Calculated properties

1. Hf2IrNi3 (space group R-3m, no. 166): HSE06 (remark: doubtful: it includes the strain energy of another functional's geometry) heat of formation -0.6 eV/atom
2. BaSrRhGe (space group R3m, no. 160): PBEsol heat of formation -0.5 eV/atom